Simulation summary

| Formula | Symmetry | Case | Functional | Result |
|---|---|---|---|---|
| Sc2Pd3 | Cmcm | - | r²SCAN | plasma frequency 4.41 eV; rms Fermi velocity 4.93 ×10⁵ m/s; resistivity times mean free path 13.4 ×10⁻¹⁶ Ω m²; lowest plasma frequency 4.09 eV; highest plasma frequency 4.61 eV; resistivity times mean free path along best axis 12.8 ×10⁻¹⁶ Ω m² |
| hexagonal ScSnH | P-6m2 | Sn-119 Moessbauer spectrometry | r²SCAN | isomer shift against CaSnO3 or SnO2 (Sn) 2.23 mm/s; quadrupole splitting (Sn) 2.65 mm/s; field gradient Vzz (Sn) -32.0 ×10²¹ V/m²; field gradient's asymmetry (Sn) 0.00 |
| monoclinic WRuB | C2/m | - | r²SCAN | states at the Fermi level 0.48 per eV per atom |
| Ag2HgSiSe4 | I-42m | - | r2SCAN+rVV10 | distance to the next valence band 0.00 eV |
| tetragonal CrNi6Zn | P4/mmm | - | r²SCAN | mean field temperature 480 K; Curie Weiss temperature 480 K; magnon bandwidth 176 meV |
| monoclinic gallium tantalate | C2/m | - | r²SCAN | electron mass (along b) 0.74 m_e; electron mass (at 25° from [101]) 3.3 m_e |
| BaAu2Ge2 | P4/nmm | - | r²SCAN | unscreened plasma energy of free electrons 4.67 eV; least unscreened plasma energy over polarisations 3.16 eV; lowest plasmon 11.76 eV; plasmonic quality −ε1/ε2 at 633 nm 0.27; sunlight absorbed by an opaque piece 40 %; daylight through a 10 nm film 34 % |
| Sr2BiFeO6 | P21/c | - | r2SCAN+U | gap slope with pressure 7.1 meV/GPa; theoretical gap slope with log volume -1.03 eV; theoretical least direct gap slope with log volume -3.10 eV; log moment slope with log volume 0.02; hydrostatic bulk modulus 146 GPa |
| orthorhombic Ba2Sn3 | Cmce | - | r²SCAN | states at Fermi level with spin-orbit coupling 0.60 per eV per atom |
| W2MoAl | P42/mmc | - | r²SCAN | mean interband ε2 from 800 to 2500 nm 41 |
| monoclinic BaCuPaS4 | P21/m | - | r²SCAN | mean Bader basin volume (Ba) 26.8 Å³; mean Bader basin volume (Cu) 12.1 Å³; mean Bader basin volume (Pa) 18.9 Å³; mean Bader basin volume (S) 26.2 Å³ |
| monoclinic CaNpO2Br | P21/m | - | r²SCAN | magnetic moment 0.00 μB/atom |
| cubic ScHfPdAu | F-43m | - | r²SCAN | mean Bader charge (Sc) 1.63 e; mean Bader charge (Hf) 1.67 e; mean Bader charge (Pd) -1.50 e; mean Bader charge (Au) -1.80 e |
| MnPt2Sn4 | R-3m | - | r²SCAN | states at the Fermi level per eV per atom of its element (Mn 3d) 0.19; states at the Fermi level per eV per atom of its element (Pt 5d) 0.11; states at the Fermi level per eV per atom of its element (Sn 5s) 0.043; states at the Fermi level per eV per atom of its element (Sn 5p) 0.22 |
| rhombohedral BaSrPdIn | R3m | - | r2SCAN+rVV10 | states at the Fermi level per eV per atom of its element (Ba 5d) 0.81; states at the Fermi level per eV per atom of its element (Sr 4d) 0.60; states at the Fermi level per eV per atom of its element (Pd 4d) 0.20; states at the Fermi level per eV per atom of its element (In 5s) 0.061; states at the Fermi level per eV per atom of its element (In 5p) 1.08 |
| rhombohedral PdAu2Sn4 | R-3m | - | r²SCAN | electrons per atom (filled shells, Pd 4d) 9.3; band centre from the Fermi level (filled shells, Pd 4d) -3.33 eV; electrons per atom (filled shells, Au 5d) 9.6; band centre from the Fermi level (filled shells, Au 5d) -5.38 eV; electrons per atom (filled shells, Sn 5s) 1.6; band centre from the Fermi level (filled shells, Sn 5s) -7.16 eV |
| monoclinic Rb3ZrF7 | Cm | - | r²SCAN | nearest neighbours (Zr–F) 2.08 Å; nearest neighbours (Rb–F) 2.72 Å |
| monoclinic NiNSe | P21/c | - | r2SCAN+rVV10 | electrons per atom (filled shells, Ni 3d) 8.8; band centre from the Fermi level (filled shells, Ni 3d) -2.42 eV; electrons per atom (filled shells, N 2p) 3.0; band centre from the Fermi level (filled shells, N 2p) -7.70 eV; electrons per atom (filled shells, Se 4p) 4.4; band centre from the Fermi level (filled shells, Se 4p) -4.59 eV |
| tetragonal Ti5AuIn4 | P4/mmm | - | r²SCAN | mean Bader basin volume (Ti) 13.3 Å³; mean Bader basin volume (Au) 23.4 Å³; mean Bader basin volume (In) 24.1 Å³ |
| orthorhombic Ba3Mg4Si4 | Immm | - | r²SCAN | formation energy -0.38 eV/atom |
| orthorhombic MnInCrSe3 | Cmcm | - | r²SCAN | resistivity times mean free path along worst axis 98.0 ×10⁻¹⁶ Ω m²; spin polarisation of current -4 % |
| monoclinic TaNbRu2Sb2 | Pm | - | r²SCAN | distance to the next valence band 0.00 eV |
| Ca2ScRh4As3 | P-4m2 | - | r²SCAN | wavelength (dip in reflectance) 740 nm; reflectance (dip in reflectance) 43 % |
| NaCr2Cl6 | C2/m | - | r2SCAN+U | other spins edge below the valence band top 2.72 eV; other spins edge above the conduction band bottom 2.18 eV |
| tetragonal CaPd2AsP | I4mm | - | r²SCAN | electrons per atom (filled shells, P 3p) 3.8; band centre from the Fermi level (filled shells, P 3p) -4.57 eV |
| tetragonal Zr4RhCu | P4/mmm | - | r²SCAN | states at the Fermi level 0.61 per eV per atom |
| tetragonal SrMgAuGe2 | I-4m2 | - | r²SCAN | reflectance (450 nm) 45 %; reflectance (550 nm) 44 %; reflectance (633 nm) 42 %; reflectance (650 nm) 43 % |
| monoclinic C12H16N4NiO4S | C2/c | - | r2SCAN+rVV10 | site moments (Ni) 1.63 μB |
| monoclinic C6H15N3O7 | P21 | - | r2SCAN+rVV10 shifted to the HSE06 gap | onset of direct absorption at 1 per μm 5.81 eV; theoretical onset above band gap 0.09 eV; onset of direct absorption at 10 per μm 7.10 eV; direct absorption at 589 nm 0.00 per μm; efficiency of an ideal solar cell 0.5 μm thick by direct absorption 0.0 % |
| orthorhombic Zr4CuO2 | Cmcm | - | r²SCAN | elastic constant (C11) 251 GPa; elastic constant (C12) 143 GPa; elastic constant (C13) 123 GPa; elastic constant (C22) 245 GPa; elastic constant (C23) 113 GPa; elastic constant (C33) 298 GPa |
| orthorhombic rhodium tetrafluoride | Cmmm | - | r2SCAN+rVV10 | electron effective mass 33.00 m_e |
| rhombohedral InGeTe | R-3m | - | r2SCAN+rVV10 | states at the Fermi level 0.013 per eV per atom |